DFT results

Ga1 Ge1 Mn1 (P4/nmm) by a learned potential, on slabs that it relaxed and DFT didn't -> mean surface energy γ of the equilibrium morphology (slabs relaxed by ML force field, not by DFT) 1.29 J m⁻², fractional contribution of the dominant facet family to the Wulff surface area, using MLFF-relaxed rather than DFT-relaxed slabs 60 %, flatness of the equilibrium crystal shape from slabs relaxed with a machine-learning potential rather than DFT 1, Wulff shape elongation (MLIP-relaxed slabs, no DFT relaxation) 1.15, sphericity of the equilibrium crystal shape from slabs relaxed with a machine-learning potential rather than DFT 0.94
Au1 Cu6 Rh1 (Cmmm) by r²SCAN -> formation energy 0.00 eV per atom